PBE gives a (101̄0)-oriented surface of Ti₃CN₂ [P3̄m1, #164] (d_slab = 7.9 Å) a γ_surf of 2.94 J/m^2.
PBE gives a (112̄0)-oriented surface of InGaAsBi [R3m, #160] (d_slab = 8.8 Å) (remark: doubtful: it includes the strain energy of another functional's geometry) a γ_surf of 0.36 J/m^2.